{"compound": "CsZr₈Si₈Sb₄Te₄", "space_group": "Cmmm, no. 65", "method": "r2SCAN+rVV10", "enthalpy of formation [eV atom⁻¹]": -0.83}